formula; symmetry; system; theory; remark; acceptor ionization energy (−/0) [eV]; (−/0) defect level below the bottom of the conduction band [eV]
ordered Sn₀.₈₇₅Ge₀.₁₂₅O₂; #71; substitutional nitrogen on the oxygen site, Wyckoff 8l, x/a = 0, y/b = 0.19, z/c = 0.38; DFT-HSE06; further charges may be stable; 2.46; 0.37